Simulation summary

Task: estimate the SevenNet-0 (machine-learned potential) result for Pb5Mg2Se2Te5 (No. 160) (ε_biax = +1.5% in the (0001) plane).
Answer: cell volume per atom 32 Å³/atom

Task: estimate the PET-OMat-S (machine-learned potential) result for Co4Pd4PtCu4 (No. 87).
Answer: cell volume per atom 13 Å³/atom